At the r²SCAN level, neutral antisite germanium on the silicon sublattice (Ge$_{\mathrm{Si}}$) (site 1 of 2) in GeSi$_3$O$_8$ (space group Cmmm) (24-atom host supercell) shows a mean outward shift of the defect site's first shell of neighbours of 0.065 Å and a largest shift of a host atom of 0.080 Å.

At the PBEsol level, a neutral Sn vacancy in AuSn (space group Cmcm) (under -1.5% of biaxial strain in the (11-20) plane, 32-atom cell) shows a mean outward shift of the defect site's first shell of neighbours of 0.030 Å and a largest shift of a host atom of 0.155 Å.

According to PBEsol, neutral antisite yttrium on the indium sublattice (Y$_{\mathrm{In}}$) in InYTeSe (space group R3m) (28-atom host supercell) has a mean outward shift of the defect site's first shell of neighbours of -0.174 Å and a largest shift of a host atom of 0.212 Å.

According to PBEsol, neutral antisite indium on the aluminum sublattice (In$_{\mathrm{Al}}$) (site 2 of 3) in Al$_3$InO$_6$ (space group Cm) (30-atom host supercell) has a mean outward shift of the defect site's first shell of neighbours of 0.198 Å and a largest shift of a host atom of 0.327 Å.

At the PBEsol level, a neutral missing aluminum atom (v$_{\mathrm{Al}}$) in AlIn$_2$Cu$_3$O$_6$ (space group P$\bar{3}$m1) (48-atom host supercell) shows a mean outward shift of the defect site's first shell of neighbours of 0.252 Å and a largest shift of a host atom of 0.262 Å.

At the PBE+D3(BJ) level, a neutral missing tungsten atom (v$_{\mathrm{W}}$) in WSe$_2$ (space group P6$_3$/mmc) (biaxial ε$_∥$ = -1.2% on (0001), 24 atoms/cell) shows a mean outward shift of the defect site's first shell of neighbours of -0.058 Å and a largest shift of a host atom of 0.059 Å.

According to PBEsol, neutral antisite nitrogen on the phosphorus sublattice (N$_{\mathrm{P}}$) in Ga$_2$NP (space group R3m) (28-atom host supercell) has a mean outward shift of the defect site's first shell of neighbours of -0.268 Å and a largest shift of a host atom of 0.278 Å.

At the r²SCAN level, a neutral missing yttrium atom (v$_{\mathrm{Y}}$) (site 1 of 2) in Y$_3$Sc$_4$N$_7$ (space group C2/m) (42-atom host supercell) shows a mean outward shift of the defect site's first shell of neighbours of 0.159 Å and a largest shift of a host atom of 0.236 Å.

According to PBE+D3(BJ), a neutral missing sulfur atom (v$_{\mathrm{S}}$) in NbSSe (space group P$\bar{6}$m2) (24-atom host supercell) has a mean outward shift of the defect site's first shell of neighbours of 0.154 Å and a largest shift of a host atom of 0.441 Å.

At the PBEsol level, a neutral As-on-Al antisite (site 1 of 5) in Al5PAs4 (space group R3m) (40-atom cell) shows a mean outward shift of the defect site's first shell of neighbours of 0.124 Å and a largest shift of a host atom of 0.142 Å.

At the PBEsol level, a neutral vacancy (v$_{\mathrm{Pd}}$) in Pd (27-atom host supercell) shows a mean outward shift of the defect site's first shell of neighbours of -0.042 Å and a largest shift of a host atom of 0.042 Å.

At the PBEsol level, neutral antisite antimony on the indium sublattice (Sb$_{\mathrm{In}}$) in SnInAg$_5$Sb (space group Pmm2) (32-atom host supercell) shows a mean outward shift of the defect site's first shell of neighbours of 0.039 Å and a largest shift of a host atom of 0.098 Å.

At the PBEsol level, a neutral missing indium atom (v$_{\mathrm{In}}$) (next to 2 As and 2 P) in Ga$_4$In$_2$PAs$_5$ (space group Pmm2) (24-atom host supercell) shows a mean outward shift of the defect site's first shell of neighbours of -0.267 Å and a largest shift of a host atom of 0.349 Å.

According to r²SCAN, a neutral missing sulfur atom (v$_{\mathrm{S}}$) (site 3 of 4) in Mg$_8$S$_4$Se$_3$Te (space group P3m1) (48-atom host supercell) has a mean outward shift of the defect site's first shell of neighbours of -0.172 Å and a largest shift of a host atom of 0.331 Å.

According to r²SCAN, a neutral As vacancy (next to 4 In) in In2AlAs3 (space group I-4m2) (30-atom cell) has a mean outward shift of the defect site's first shell of neighbours of -0.364 Å and a largest shift of a host atom of 0.442 Å.

At the rev-vdW-DF2 level, a neutral missing selenium atom (v$_{\mathrm{Se}}$) (site 3 of 3) in Sb$_4$SSe$_3$Te$_2$ (space group P1) (30-atom host supercell) shows a mean outward shift of the defect site's first shell of neighbours of -0.144 Å and a largest shift of a host atom of 0.480 Å.

According to PBEsol, a neutral missing yttrium atom (v$_{\mathrm{Y}}$) in ScY (space group P$\bar{6}$m2) (biaxial ε$_∥$ = -2.4% on (0001), 36 atoms/cell) has a mean outward shift of the defect site's first shell of neighbours of -0.017 Å and a largest shift of a host atom of 0.049 Å.

At the rev-vdW-DF2 level, a neutral Sb antisite on the Bi site (Sb_{Bi}) in rhombohedral GeBiSbTe4 (space group R3m) (28-atom cell) shows a mean outward shift of the defect site's first shell of neighbours of -0.043 Å and a largest shift of a host atom of 0.100 Å.

According to r²SCAN, a neutral Zn antisite on the P site (Zn_{P}) in rhombohedral K4ZnP2 (space group R-3m) (28-atom cell) has a mean outward shift of the defect site's first shell of neighbours of 0.206 Å and a largest shift of a host atom of 0.246 Å.

At the PBE level, a neutral missing indium atom (v$_{\mathrm{In}}$) (3-fold site) in In$_2$NAs (space group R3m) (-2% biaxial strain in the (0001) plane of the ordered structure, 28-atom supercell) shows a mean outward shift of the defect site's first shell of neighbours of 0.422 Å and a largest shift of a host atom of 0.427 Å.

At the PBE level, a neutral missing tantalum atom (v$_{\mathrm{Ta}}$) in NbTaC$_2$ (space group P$\bar{6}$m2) (36-atom host supercell) shows a mean outward shift of the defect site's first shell of neighbours of 0.193 Å and a largest shift of a host atom of 0.209 Å.

According to r2SCAN+D3(BJ), neutral antisite sulfur on the molybdenum sublattice (S$_{\mathrm{Mo}}$) (site 4 of 4) in Mo$_4$S$_6$TeSe (space group Cm) (24-atom host supercell) has a mean outward shift of the defect site's first shell of neighbours of 0.109 Å and a largest shift of a host atom of 0.364 Å.

According to PBEsol, neutral antisite tin on the germanium sublattice (Sn$_{\mathrm{Ge}}$) in Si$_2$GeSn (space group P3m1) (36-atom host supercell) has a mean outward shift of the defect site's first shell of neighbours of 0.135 Å and a largest shift of a host atom of 0.141 Å.

According to PBEsol, neutral antisite tungsten on the molybdenum sublattice (W$_{\mathrm{Mo}}$) in MoW (space group Cmme) (36-atom host supercell) has a mean outward shift of the defect site's first shell of neighbours of 0.002 Å and a largest shift of a host atom of 0.003 Å.

At the PBEsol level, a neutral missing zinc atom (v$_{\mathrm{Zn}}$) (site 1 of 2) in ZnCdO$_2$ (space group P3m1) (32-atom host supercell) shows a mean outward shift of the defect site's first shell of neighbours of 0.196 Å and a largest shift of a host atom of 0.224 Å.

At the PBEsol level, a neutral missing arsenic atom (v$_{\mathrm{As}}$) (next to 4 In) in Al$_2$In$_2$PAs$_3$ (space group R3m) (32-atom host supercell) shows a mean outward shift of the defect site's first shell of neighbours of -0.270 Å and a largest shift of a host atom of 0.590 Å.

According to PBEsol, a neutral missing silicon atom (v$_{\mathrm{Si}}$) (site 2 of 2) in Ge$_3$Si$_3$N$_8$ (space group C2) (28-atom host supercell) has a mean outward shift of the defect site's first shell of neighbours of 0.147 Å and a largest shift of a host atom of 0.215 Å.

At the PBEsol level, a neutral Hf-on-Ti antisite (site 3 of 4) in Hf3TaTi4Si8 (space group Pm) (32-atom cell) shows a mean outward shift of the defect site's first shell of neighbours of 0.042 Å and a largest shift of a host atom of 0.055 Å.

At the PBE level, a neutral missing aluminum atom (v$_{\mathrm{Al}}$) (3-fold site) in Al$_9$Sr$_5$ (space group R$\bar{3}$m) (28-atom host supercell) shows a mean outward shift of the defect site's first shell of neighbours of -0.059 Å and a largest shift of a host atom of 0.156 Å.

At the PBEsol level, a neutral missing silicon atom (v$_{\mathrm{Si}}$) (site 2 of 2) in GeSi$_5$N$_8$ (space group I$\bar{4}$) (28-atom host supercell) shows a mean outward shift of the defect site's first shell of neighbours of 0.182 Å and a largest shift of a host atom of 0.229 Å.

At the r²SCAN level, a neutral missing phosphorus atom (v$_{\mathrm{P}}$) in NbTaAsP (space group Imm2) (36-atom host supercell) shows a mean outward shift of the defect site's first shell of neighbours of 0.024 Å and a largest shift of a host atom of 0.060 Å.

At the PBE level, a neutral Br vacancy in RbKBrI (space group P4/mmm) (32-atom cell) shows a mean outward shift of the defect site's first shell of neighbours of 0.100 Å and a largest shift of a host atom of 0.230 Å.